Calculated properties

When MgIn2ZnF6 (Fm-3m) is calculated with GGA-PBEsol, the formation energy is -2.36 eV/atom.
We ran GGA-PBEsol on Zr₂Ti (I4/mmm) and found that its density is 6.324 g/cm³, its mean distance to the nearest neighbour is 2.950 Å, its lattice constant a is 3.604 Å, its lattice constant c is 9.311 Å and its mean distance from the Ti site to its 8 nearest neighbours is 2.950 Å.
When Cs₂Na₂Mg₄As₃P (I4mm) is calculated with MS2 (remark: doubtful: it includes the strain energy of another functional's geometry), the formation energy is -0.67 eV/atom.
We ran GGA-PBEsol on RbLiSnCl₆ (P312) (under biaxial strain of -1.6% in the (0001) plane) and found that its energy relative to the unstrained cell is 1.315 meV/atom and its mean in-plane stress, positive in tension is -0.457 GPa.
We ran LDA on HgMg₃SeTe₃ (P3m1) (remark: without LO-TO splitting) and found that its highest zone-center phonon frequency is 305 cm-1.
When NbRuNiCu (P1̄) is calculated with r²SCAN, the density of states within about 0.4 eV of the Fermi level is 0.389 states/eV per atom.
We ran DD-RSH-CAM on dicalcium silicate (Pbam) and found that its computed smallest direct gap is 7.035 eV.
We ran LC-ωPBE on AsTeCl (P6₃mc) (in the unit cell of AsSeCl) and found that its computed band gap is 5.08 eV.